- gas-phase reaction Sb(iBu)Cl2 → SbCl2 + iBu: ωB97M-V//PBE0-D3(BJ) in PySCF bond dissociation enthalpy at 298 K 238.3 kJ mol⁻¹
- the gas-phase reaction SiH2Br2 → SiHBr2 + H: r2SCAN-D4//PBE0-D3(BJ) bond dissociation enthalpy at 298 K 354.0 kJ mol⁻¹
- gas-phase reaction Ag(iPrCp) → Ag + iPrCp: PBE0-D3(BJ) (remark: not checked against measurements) bond dissociation enthalpy at 298 K 133.5 kJ mol⁻¹, reaction entropy at 298 K and 1 bar 130 J/(mol K)
- gas-phase reaction TiF(OMe)3 → TiF(OMe)2 + OMe: ωB97M(2)//PBE0-D3(BJ) (remark: not checked against measurements) bond dissociation enthalpy at 298 K 397.3 kJ mol⁻¹
- gas-phase reaction SnMe3F → SnMe3 + F: r2SCAN-D4//PBE0-D3(BJ) bond dissociation enthalpy at 298 K 514.1 kJ mol⁻¹
- gas-phase reaction BCl2(hmds) → BCl2 + hmds, hmds: bis(trimethylsilyl)amido: r2SCAN-D4//PBE0-D3(BJ) (remark: not checked against measurements) bond dissociation enthalpy at 298 K 507.3 kJ mol⁻¹
- the gas-phase reaction Ir(MeCp)(CO)2 → Ir(MeCp)(CO) + CO: PBE0-D3(BJ) (remark: not checked against measurements; a ground state's spin is unsure) bond dissociation enthalpy at 298 K 297.0 kJ mol⁻¹, reaction entropy at 298 K and 1 bar 167 J/(mol K)
- gas-phase reaction ZrI(OMe)3 → ZrI(OMe)2 + OMe: r2SCAN-D4//PBE0-D3(BJ) (remark: not checked against measurements) bond dissociation enthalpy at 298 K 451.9 kJ mol⁻¹
- the gas-phase reaction GaCl2(NCO) → GaCl2 + NCO: ωB97M(2)//PBE0-D3(BJ) (remark: not checked against measurements) bond dissociation enthalpy at 298 K 407.7 kJ mol⁻¹
- gas-phase reaction Zr(MeCp)(OEt)3 → Zr(MeCp)(OEt)2 + OEt: CCSD(T)//PBE0-D3(BJ) (remark: not checked against measurements) bond dissociation enthalpy at 298 K 452.2 kJ mol⁻¹
- gas-phase reaction In(CH2Ph)Cl2 → InCl2 + CH2Ph: r2SCAN-D4//PBE0-D3(BJ) (remark: not checked against measurements) bond dissociation enthalpy at 298 K 180.9 kJ mol⁻¹
- gas-phase reaction SnF4(SMe2) → SnF4 + Me2S: CCSD(T)//PBE0-D3(BJ) (remark: not checked against measurements) bond dissociation enthalpy at 298 K 89.8 kJ mol⁻¹